DFT results

At the rev-vdW-DF2 level, Ir(CH2CHCHCH2)Cp adsorbed on Ir(211) precovered with 7.7 NH per nm² (1.82 nm² cell) shows a net QTAIM charge on the adsorbate of -0.02 e, a ΔΦ_ads of -0.28 eV and a maximum harmonic vibrational wavenumber of the adsorbate of 3157 cm^-1.
At the LAK on r2SCAN geometries level, an O atom (bonded to 3 Ga at 1.82 to 2.19 Å) in amorphous Ga-Zn oxide (Ga:Zn = 5:1) (defect-free, quenched sample 6) (remark: such values missed their lab check; a learned potential made the glass) shows a ¹⁷O NMR quadrupolar coupling parameter C_Q of 3.71 MHz.
At the HSE06 on r2SCAN geometries level, a Ga atom (bonded to 4 O; 2.44 Å from the defect) at interstitial H (charge +1; as a hydroxyl; nearest metals Ga at 2.3 Å, Zn at 2.4 Å, Ga at 2.4 Å, Ga at 2.6 Å and Zn at 2.7 Å) in Ga-Zn-O in the amorphous phase (Ga:Zn at. ratio 1:2) (remark: such values missed their lab check; a learned potential made the glass; the sign means little, as η is near 1) shows a gallium-71 quadrupolar coupling C_Q of 13.2 MHz.
At the RPBE on r2SCAN geometries level, a Fe-for-Rh substitution (Fe(Rh)) in RhAl in No. 221 (rich limits set by the pure elements or spontaneous vacancies, ignoring other compounds) (remark: not checked against measurements) shows a heat of solution of bulk iron at the Rh-rich limit of 1.10 eV and a heat of solution of bulk iron at the Al-rich limit of -0.48 eV.
According to HSE06, a substitutional Se dopant adjacent to a substitutional Se dopant (Se(Si)–Se(Si)) in diamond cubic Si in No. 227 (charge +1, spin 1/2, about D3d symmetry, nucleus: Si with 4 Si at 2.35 to 2.36 Å, 4.45 Å from the atom with the most spin, mean of 6 alike) (remark: probably depends on the cell's size; sensitive to the k-mesh; rough, as it's sensitive to the k-mesh; the isotropic part lacks core polarization) has a ²⁹Si isotropic hyperfine coupling constant of -9.33 MHz and an axial component b of the ²⁹Si hyperfine tensor (A∥ = a + 2b) of 0.05 MHz.
According to r2SCAN, interstitial oxygen close to the interface of o-Hf0.5Zr0.5O2(100) with amorphous Al2O3 (4.1 Å into the amorphous Al2O3 from interface 1, bonded to 3 Al at charge 0, bonded to 3 Al at charge -2) (remark: one site in one model; a metastable level in HSE06; the defect moves or rebonds away from this site; its depth differs with its charge; the same calculation in HSE06 missed its lab check) has a thermodynamic transition level (0/-1) with respect to the valence band maximum of orthorhombic Hf0.5Zr0.5O2 of 1.81 eV.
At the RPBE//r2SCAN+rVV10 level, the reaction HI(g) → I(surface) + 1/2 H2(g) on initially bare Ge(100), with buckled dimers (p(2×2)), after adsorbing 7.8 I per nm² (1.28 nm² cell) (remark: r2SCAN+rVV10 missed its lab check on metals; a rebuilt layer, which a real surface needn't reach) shows a mean ΔE_rxn from zero up to this coverage of -0.69 eV.
At the HSE06 ΔSCF level, a Si atom (bonded to 1 H at 1.51 Å, 1 O at 1.66 Å and 2 Si at 2.32 to 2.35 Å; bonded to the added H; 1.1 Å into the Si from the interface) at a regular Si-Si bond with added 2 H (charge +2; 0.6 Å into the Si from the interface) in a stack of Si(001)–Si4O5N2 interface (remark: atoms' shifts narrowly missed their lab check; one small model of the interface; the frozen core made Si's shifts 12% too large in test molecules) shows a Si 2p CLS vs. the same atom with the defect absent of 1.00 eV.
According to rev-vdW-DF2, an ordered monolayer of the thiol C11H25NS (R-SH → RS* + ½ H2, R = 11-aminoundecyl) on unfunctionalized NiAl(110) (4.33 molecules per nm², 1 per cell) (remark: this kind of calculation missed its lab check; such tilts were far too large) has a θ_tilt of the chains (vs surface normal) of 39 degrees.
According to r2SCAN, Cl substituting for Mo at the coincidence interface of tetragonal MoSi2(110) with TiN(001) (one solute atom per 1.06 nm², matched at 6:12 surface cells, rotated by 1.7°, TiN strained by 2.7% and -3.8%) (remark: this method missed its lab check; an idealized interface, with no sites tried inside the TiN; a lower, rearranged form on a fracture surface isn't counted) has a Δ(2γ_int) per solute atom in the Rice-Wang model, solute on the TiN fracture surface (negative = embrittling) of -2.88 eV and a change in work of separation per unit area, solute on the TiN fracture surface of -0.43 J m-2.
According to r2SCAN on r2SCAN+rVV10 geometries, an N atom (bonded to 2 C and Si, and to Cu of the surface; one of 2 alike) of intact adsorbed SiMe(NMe2)3 on bare Cu(111) (coverage 1.14 per nm²) (remark: the hole is probably overscreened in this small cell) has a Bader charge of N with the core hole (hole charge included) of -1.31 e and an adsorbate Bader electron gain in the core-hole state (overstates charge transfer) of 0.40.
At the HSE06//r2SCAN+rVV10 level, the reaction O(surface) + 2 HF(g) → 2 F(surface) + H2O(g) on fluorine-modified In2O3(111) (bixbyite, bare starting surface, 6.8 substitutions/nm², each replacing one O with 2 F) (1.78 nm² cell) (remark: not checked against measurements; a rebuilt layer, which a real surface needn't reach) shows an average reaction energy from 5.1 per nm² to this coverage of -1.10 eV.